Simulation summary

We ran HSE06 on Mg2Cd2TeS3 (Pm) (remark: doubtful: it includes the strain energy of another functional's geometry) and found that its energy of mixing from MgCdTe2 and MgCdS2 in the Pm structure is -8.695 meV/atom.